DFT results

We ran B3LYP-D4/C-PCM with no outer waters on aqueous [Zn(C3H5O3)(H2O)5]⁺ (octahedral, singlet, ligand bound by 1 carboxyl O, protonated at alcohol O; ligand, in any protonation state: L-lactate) and found that its bond length from Zn to the ligand's carboxyl O is 2.057 Å, its shortest bond length from Zn to water is 2.125 Å and its longest bond length from Zn to water is 2.154 Å.